compound  system  theory  remark  result
pure-water hydrolysis of Si-O in Si(C6H5)(OH)2-OSiH3, a cluster model of a low-κ film or a silane monolayer  pure water, 3 explicit water molecules added, via the associative pathway  r2SCAN-D4/SMD//B3LYP-D4  this method missed its lab check  free energy of the pre-reaction complex with respect to the isolated reactants at 25 °C 0.8 kJ mol⁻¹; ΔG of TS1 for Si-O bond formation at 25 °C with respect to the separate reactants 49.5 kJ mol⁻¹; relative Gibbs energy of intermediate 1 (adduct, 25 °C, separated reactants = 0) 47.2 kJ mol⁻¹; TS2 free energy referenced to the free reactants (H-transfer step, T = 25 °C) 74.7 kJ mol⁻¹; Gibbs free energy change from the separated reactants to the second intermediate, an adduct, at 25 °C 76.3 kJ mol⁻¹; Gibbs free energy change from the separated reactants to the product complex at 25 °C 18.2 kJ mol⁻¹
aqueous cleavage of the Si-Sb bond of Si(OH)3-SbH2 (a cluster model of antimony-doped silicon) by water  pure water, 3 explicit water molecules added, via the associative pathway  LC-ωPBE-D3(BJ)/SMD//B3LYP-D4  this method missed its lab check  free energy of the pre-reaction complex with respect to the isolated reactants at 25 °C 11.2 kJ mol⁻¹; ΔG of TS1 for Si-O bond formation at 25 °C with respect to the separate reactants 60.3 kJ mol⁻¹; relative Gibbs energy of intermediate 1 (adduct, 25 °C, separated reactants = 0) 57.1 kJ mol⁻¹; Gibbs energy of the Si–Sb cleavage/H-transfer transition state TS2 at 25 °C relative to the reactants at infinite separation 68.5 kJ mol⁻¹; Gibbs free energy of the second intermediate (bond cleaved, new group on the central atom) relative to the separated reactants at 25 °C 36.4 kJ mol⁻¹; free energy of the H-transfer transition state TS3 relative to the isolated reactants at 25 °C 36.7 kJ mol⁻¹
the aqueous cleavage of the Si-O bond of SiF3-OZr(OH)3 (a cluster model of a silicate of Zr) by water  3 further explicit waters, in pure water, associative path  LC-ωPBE-D3(BJ)/SMD//B3LYP-D4  this method missed its lab check; includes the metal's uptake of water; the metal may hold too few waters; forms with a further bridge, which can be much lower, were left out  free energy of the pre-reaction complex with respect to the isolated reactants at 25 °C -37.9 kJ mol⁻¹; Gibbs free energy difference ΔG at 25 °C of transition state 1 (Si-O formation accompanied by H transfer) with respect to the sum of the isolated reactants -18.3 kJ mol⁻¹; relative Gibbs energy of intermediate 1 (adduct, 25 °C, separated reactants = 0) -48.8 kJ mol⁻¹; G(TS2, 2 H transfers) − G(separated reactants) at 25 °C -3.3 kJ mol⁻¹; Gibbs free energy change from the separated reactants to the second intermediate, an adduct, at 25 °C -33.5 kJ mol⁻¹; Gibbs energy of the third activated complex (Si-O bond forming) minus the summed Gibbs energies of the individual reactants at 25 °C -7.8 kJ mol⁻¹
F⁻ attack on an In(OH)F(H2O)-OIn(OH)2(H2O) cluster representing In2O3 with In–O bond rupture in aqueous medium  microsolvated by 3 extra waters, 1 mol/L etchant, metal binds the entering ligand first  PBE0-D3(BJ)/SMD//B3LYP-D4  this method missed its lab check; includes the metal's uptake of water; the metal may hold too few waters; forms with a further bridge, which can be much lower, were left out  free energy of the pre-reaction complex with respect to the isolated reactants at 25 °C -37.0 kJ mol⁻¹
the aqueous cleavage of the Si-N bond of Si(OSiH3)2(NH2)-NHSiH3 (a cluster model of silicon oxynitride) by H2F3⁻  3 further explicit waters, etchant at 1 mol/L, associative path  ωB97M-V/SMD//B3LYP-D4  this method missed its lab check  free energy of the pre-reaction complex with respect to the isolated reactants at 25 °C 16.1 kJ mol⁻¹; ΔG of TS1 for Si-F bond formation at 25 °C with respect to the separate reactants 22.1 kJ mol⁻¹; relative Gibbs energy of intermediate 1 (adduct, 25 °C, separated reactants = 0) -34.7 kJ mol⁻¹; Gibbs free energy change from the separated reactants to the second intermediate, an adduct, at 25 °C -7.6 kJ mol⁻¹; Gibbs energy of the third activated complex (Si-F bond forming) minus the summed Gibbs energies of the individual reactants at 25 °C 15.0 kJ mol⁻¹; Gibbs free energy of the third intermediate (adduct) relative to the separated reactants at 25 °C -66.3 kJ mol⁻¹
Si(OSiH3)(SiH3)2-H + HF2⁻ + NH4⁺ (aq), Si-H bond cleavage (Si native oxide cluster model)  reactants plus 3 explicit H2O, preformed etchant complex conc. 1 M, associative mechanism  r2SCAN-D4/SMD//B3LYP-D4  this method missed its lab check  free energy of the pre-reaction complex with respect to the isolated reactants at 25 °C 29.1 kJ mol⁻¹; Gibbs free energy of the first transition state (Si-F bond formation and 2 H transfers) relative to the separated reactants at 25 °C 40.5 kJ mol⁻¹; G(adduct intermediate) − G(separated reactants) at 25 °C 37.9 kJ mol⁻¹; free energy of the second transition state (Si–H bond breaking and hydrogen transfer) with respect to the isolated reactants at 25 °C 52.5 kJ mol⁻¹; Gibbs free energy change from the separated reactants to the product complex at 25 °C -69.2 kJ mol⁻¹
aqueous oxidation of the SiHF-Si back bond at an edge site of an H-capped Si10 cluster modelling silicon (100), by H2O2 with NH3  3 extra explicit H2O, preassociated etchant at 1 mol/L, multistep oxidation  ωB97M-V/SMD//B3LYP-D4  this method missed its lab check  free energy of the pre-reaction complex with respect to the isolated reactants at 25 °C 21.2 kJ mol⁻¹; G(adduct intermediate) − G(separated reactants) at 25 °C -2.6 kJ mol⁻¹; Gibbs free energy change from the separate reactants to transition state 2 (Si–O bond formation, Si–Si and O–O bond rupture, H transfer) at 25 °C 23.0 kJ mol⁻¹; Gibbs free energy change from the separated reactants to the product complex at 25 °C -505.2 kJ mol⁻¹
the aqueous cleavage of the Ge-O bond of Ge(GeH3)(OH)2-OGeH3 (a cluster model of germanium's native oxide) by water  3 further explicit waters, in pure water, associative path  ωB97M-V/C-PCM//B3LYP-D4  this method missed its lab check  free energy of the pre-reaction complex with respect to the isolated reactants at 25 °C 18.0 kJ mol⁻¹; Gibbs free energy of the first transition state (Ge-O bond formation and 2 H transfers) relative to the separated reactants at 25 °C 86.5 kJ mol⁻¹; G(adduct intermediate) − G(separated reactants) at 25 °C 32.3 kJ mol⁻¹; Gibbs free energy change from the separated reactants to the product complex at 25 °C 22.5 kJ mol⁻¹